At the DFT (r2SCAN) level, NbHf₄C₄ [I4/m, no. 87] (under biaxial strain of -2% in the (001) plane) shows a perpendicular strain ε_⊥ along the (001) normal of 1.434 %.
According to SevenNet-0 (machine-learned potential), Ni₂NbZrGe₂ [Pmn2₁, no. 31] has a mean atomic volume of 15 A^3/atom.